H3PO4-induced rupture of the Si-O linkage in the Si(C6H5)(OH)2-OSiH3 cluster (a model of a low-k film or a silane monolayer) in aqueous solution, 3 additional explicit H₂O, etchant at 1 mol L⁻¹, associative reaction path by ωB97M-V/C-PCM//B3LYP-D4 (remark: this method missed its lab check; the change with temperature is unreliable) → log10 of the Eyring rate per bond in s⁻¹ (80 °C, 1 mol/L of etchant) 0.5, log10 of the Eyring rate per bond in s⁻¹ (160 °C, 1 mol/L of etchant) 0.8